When Dy6ErS8 in #225 is calculated with isotropic Eliashberg theory in r²SCAN, the superconducting temperature by isotropic Eliashberg theory is 0.3 K.

We ran r²SCAN on BeSe4Zn3 in #115 (temperature: 300) and found that its lattice thermal conductivity along c at 300 K by the Boltzmann equation in r2SCAN is 8.58 W/(m K) and its rise in the lattice thermal conductivity in r2SCAN at 300 K with one isotope of each element is 5.4 %.

We ran r²SCAN on BeHgTe2 in #122 and found that its electronic permittivity by r2SCAN is 9.46.

We ran HSE06 on Pb2FeOsO6 in I4mm and found that its magnetic moment is 0.20 μB/atom.

When Be5Si2N6 in C2/c is calculated with r²SCAN, the volume is 7.8 Å³/atom.

We ran r²SCAN on Al2CO (aluminium monoxycarbide) in #33 and found that its magnetic moment is 0.00 μB/atom.

We ran r²SCAN on Al3Hf2TiW in #183 and found that its volume is 17.1 Å³/atom.

When InBr3 (indium tribromide) in #147 is calculated with r²SCAN, the bulk modulus is 17 GPa.

When Ti2VC3 in P63/mmc is calculated with r²SCAN, the volume is 9.7 Å³/atom.

When AgInS2 (AIS) in #19 is calculated with r²SCAN, the formation energy is -0.53 eV/atom.

We ran r²SCAN on Ga6As4O15 in P-1 and found that its volume is 14.2 Å³/atom.

When BiOF in Pbcm is calculated with r²SCAN, the formation energy is -1.95 eV/atom.